Calculated properties

| crystal | symmetry | theory | result |
|---|---|---|---|
| GaSiAsS | No. 156 | r²SCAN+rVV10 | mean atomic volume 22.4 Å^3/atom |
| InSrF₅ | No. 15 | DFT (r2SCAN) | valence-band separation Ev1 − Ev2 0.00 eV |
| Bi₄In₄Sr₃ | No. 71 | r²SCAN+rVV10 | K0 37 GPa |
| ScRhPtIn | I-4m2 | DFT (r2SCAN) | optical absorption per unit volume of a small spherical particle in water between 400 and 700 nm 18 μm²/μm³; optical absorption per unit volume of a small spherical particle in water between 700 and 1350 nm 4.3 μm²/μm³ |
| C₁₀H₁₀O₃ | No. 2 | r²SCAN+rVV10 | valence-band separation Ev1 − Ev2 0.00 eV |
| RhCr₄V₅ | No. 123 | DFT (r2SCAN) | D(EF) 0.74 per eV per atom |
| Ir₆La₄O₁₉ | No. 197 | DFT (r2SCAN) | ΔEf -1.90 eV atom⁻¹ |
| erbium disilicide (ErSi₂) | No. 191 | DFT (r2SCAN) | plasma frequency 7.28 eV; Fermi velocity vF (rms) 7.86 ×10⁵ m/s; ρ·λ 7.88 ×10⁻¹⁶ Ω m²; plasma frequency along the direction where it is lowest 5.64 eV; max. plasma freq. 7.97 eV; electrical resistivity times electron mean free path (ρ·λ) for transport along the best axis 6.76 ×10⁻¹⁶ Ω m² |
| La3Rh2Zn | P4/mmm | DFT (r2SCAN) | mean atoms-in-molecules (AIM) basin volume for La 22.3 Å3; mean atoms-in-molecules (AIM) basin volume for Rh 26.1 Å3; mean atoms-in-molecules (AIM) basin volume for Zn 25.6 Å3 |
| CdNaGe | No. 44 | DFT (r2SCAN) | D(EF) 0.26 per eV per atom |
| GaCs₅Br₆ | No. 12 | r²SCAN+rVV10 | Ga–Br nearest-neighbor distance 3.26 Å; Cs–Br nearest-neighbor distance 3.53 Å |
| Au₆MgCa₂ | No. 164 | DFT (r2SCAN) | mean Bader charge on calcium atoms 1.47 e; mean Bader charge on magnesium atoms 1.58 e; mean Bader charge on gold atoms -0.75 e |
| C₅H₈NO₄Tl | No. 4 | r²SCAN+rVV10 | mean atomic volume 9.6 Å^3/atom |
| Li2SrGeO2S2 | C2 | r²SCAN shifted to the HSE06 gap | refractive index at 589 nm in a direction 4° from the a axis 1.92; refractive index along the b axis at 589 nm 1.98; refractive index approximately perpendicular to (001) at a wavelength of 589 nm 2.10 |
| Al₂ZnAg₃ | No. 59 | DFT (r2SCAN) | mean Bader charge on silver atoms -0.60 e; mean Bader charge on zinc atoms 0.03 e; mean Bader charge on aluminum atoms 0.88 e |
| FeGdBa₂O₆ | No. 225 | r²SCAN+U | electron effective mass m* 0.34 m0 |